1. Ni5BaP3 (space group Cmcm): r2SCAN formation energy -0.72 eV/atom
2. La3Cu3Ag (space group C2/m): r2SCAN formation energy -0.17 eV/atom
3. PaS2Cl (space group Cmcm): r²SCAN+rVV10 formation energy -1.88 eV/atom
4. InLaSr2Te4 (space group P2/m): r²SCAN+rVV10 formation energy -1.59 eV/atom
5. Co2CaKCl8 (space group P-1): r²SCAN+U+rVV10 formation energy -1.51 eV/atom
6. CdNi4P3 (space group Imm2): r2SCAN formation energy -0.44 eV/atom
7. Ti2Cu2Eu2Ba2O11 (space group P4/mmm): r²SCAN+U formation energy -2.81 eV/atom
8. C40H24CuN6O6 (space group P-1): r²SCAN+rVV10 formation energy 0.09 eV/atom